{"formula": "interstitial Mo in amorphous ZrSiO4", "case": "net charge 0, mean of the cells", "xc": "HSE06 on r2SCAN geometries", "remark": "not checked against measurements; a learned potential made the glass; charge or spin leaves the guest in some cells; an electronic state is unsure", "migration barrier over 10 Å from the lowest-energy site [eV]": 2.21}
{"formula": "single silicon atom on the (100) face of platinum", "xc": "r2SCAN+rVV10", "shortest interatomic distance to Pt at the top of the lowest hopping barrier [Å]": 2.24, "perpendicular height at the transition state for the most favourable hop, referenced to the clean surface's highest atom [Å]": 1.82, "Bader charge at the saddle point of the lowest-barrier hop [e]": 1.27, "abs(ms) of the adatom from Hirshfeld partitioning, saddle point of the lowest-barrier hop [Bohr magnetons]": 0.00}
{"formula": "adsorbed CH3OH on the iridium (211) surface already bearing 1.6 methylcyclopentadienyl groups per square nanometer", "case": "supercell area of 1.82 nm²", "xc": "rev-vdW-DF2", "net QTAIM charge on the adsorbate [e]": 0.04, "adsorbate-induced work function change [eV]": -0.17, "highest harmonic wavenumber of the adsorbate [cm-1]": 3278}
{"formula": "regular Si-Si bond with added 2 Cl near the interface of SiO2 on Si(001) (model 2)", "case": "depth in Si = 1.9 Å, relative to interface 1", "xc": "HISS", "remark": "one site in one model; one charge is only metastable; the defect moves or rebonds away from this site; its rebonding leaves an atom further out short of a bond; the same calculation in HSE06 missed its lab check", "thermodynamic transition level ε(+2/+1) relative to the Si valence band maximum [eV]": -0.20}